We ran LDA on BiSe4V (P-6m2, hexagonal) and found that its total magnetic moment per atom is 0.1 Bohr magnetons per atom.
We ran r2SCAN on CoFeMnNi (Pmm2, orthorhombic) (remark: not the ground state) and found that its total magnetic moment per atom is 2.1 Bohr magnetons per atom. In experiments on CoFeMnNi (fcc, Fm-3m), the saturation moment per atom is 0.19 μB (as-cast, not at 0 K).